Calculated properties

GGA-PBEsol run on orthorhombic Hf2CrN in Immm, #71 finished: formation enthalpy = -0.76 eV atom⁻¹